Calculated properties

r²SCAN gives Sb substituting for Si at the (211) twin boundary in C11b MoSi2 (substituting for Si 2.0 Å from the boundary plane, one solute atom per 0.85 nm²) (remark: not checked against measurements) an E_seg relative to a substitutional site in bulk MoSi2 (negative if bound) of 0.16 eV. r2SCAN+rVV10 predicts that S substituting for Si at the coincidence interface of tetragonal MoSi2(110) with two sheets of graphene (one solute atom per 0.71 nm², matched at 4:13 surface cells, rotated by 13.9°, graphene strained by 2.1% and 1.8%) (remark: not checked against measurements; an idealized interface, with no sites tried inside the graphene; the solute relaxes over 1 Å off that site) has a segregation energy at the most stable site, relative to a substitutional site in bulk MoSi2 (negative = favorable segregation) of -1.87 eV. r²SCAN predicts that As in place of Si at the coincidence heterointerface of tetragonal MoSi2(110) and Si-terminated zinc-blende (3C) SiC(111) (substitution at the most compressed Si site, coverage one solute per 0.71 nm², 4 and 9 surface cells matched, relative rotation 0.1°, SiC strained -2% and -2.3%) (remark: not checked against measurements; an idealized interface, with no sites tried inside the SiC) has an E_seg relative to a substitutional site in bulk MoSi2 (negative if bound) of -0.33 eV. r²SCAN gives C substituting for Si at the tetragonal MoSi2(110)/N-terminated TiN(111) coincidence interface (substituting at the most open Si lattice site, areal density one solute per 0.71 nm², 4:9 cell matching, rotation angle 0.1°, TiN in-plane strains of 0.9% and 0.6%) (remark: not checked against measurements; an idealized interface, with no sites tried inside the TiN) an E_seg relative to a substitutional site in bulk MoSi2 (negative if bound) of -0.28 eV.